DFT results

When KAu3S2 (C2/m) is calculated with HSE06@PBE, the calculated lowest direct band-gap energy E_dir is 2.139 eV.

When CsO3Cl (Pmn21) (+4.5% biaxial strain in the (100) plane, other dimensions held) is calculated with DFT (LDA) (remark: doubtful), the hole effective mass (harmonic mean over directions) is 3.485 m₀.